DFT results

compound & system & theory & remark & ¹⁷O QCC (C_Q) [MHz] \\
\hline
a-Ga-Zn-O (cation ratio Ga:Zn = 2:1) & O atom (bonded to 1 Ga and 2 Zn at 1.80 to 1.95 Å), sample 8, generated by quenching, no defect introduced & HSE06 on r2SCAN geometries & such values missed their lab check; a learned potential made the glass & 5.03 \\
a-In-Ga-O (cation ratio In:Ga = 2:1) & O atom (bonded to 2 In and 2 Ga; 3.76 Å from the defect) at an O vacancy (charge +2; the missing O was bonded to 2 In and 1 Ga; nearest metals Ga at 2.0 Å, In at 2.2 Å, In at 2.6 Å, In at 3.0 Å and Ga at 3.4 Å) & LAK on r2SCAN geometries & such values missed their lab check; a learned potential made the glass & 3.73 \\